Simulation summary

compound & case & method & remark & segregation energy from an interstitial site in bulk W (negative if bound) (most stable site) [eV] \\
\hline
C at the [1$\bar{1}$0] Σ19 (116) symmetric tilt grain boundary in bcc W & Γ = 1/0.62 atoms/nm² & r²SCAN & this method missed its lab check & -2.85 \\